[DFT-PBEsol] Sr2Ir2CuSi3 [Amm2], (010) surface, 4.2 Å film: γ_surf = 1.36 J m-2
[EAM (force field)] Ni4Pd2Co(11-20) [R3m], 3.9 Å thick film: γ_surf = 1.91 J m-2